Simulation summary

Crystal  Space group  System  Functional  Remark  Largest principal value of the r2SCAN+U BTE lattice thermal conductivity tensor at 300 K [W m-1 K-1]  κ_l,avg (300 K, isotopically pure, BTE, r²SCAN+U) [W m-1 K-1]  Lattice thermal conductivity along the a axis at 300 K from the Boltzmann transport equation with r2SCAN+U [W m-1 K-1]  b-axis κ_L at 300 K from the phonon BTE with r2SCAN+U [W m-1 K-1]  c-axis lattice thermal conductivity at 300 K from the Boltzmann transport equation with r2SCAN+U [W m-1 K-1]
CrZnP2O7  P21/c, No. 14  temperature: 300, grain: 50  r²SCAN+U  without scattering by spins  3.05  2.29  2.64  2.50  2.29
BaNi2F6  Pnma  temperature: 300, grain: 20  r²SCAN+U  without scattering by spins  3.23  2.72  2.23  3.23  2.66
VLiSiO4  Pnma, No. 62  temperature: 300  r²SCAN+U  without scattering by spins  8.42  7.46  5.51  8.23  8.42
CdMnSnO4  P4122  temperature: 300  r²SCAN+U  without scattering by spins  7.92  7.51  7.21  7.21  7.92